Within DFT-HSE06, Rb3UI2Br6 (C2/m) is found to have a magnitude of the largest U magnetic moment within atomic spheres of 1.20 μ_B.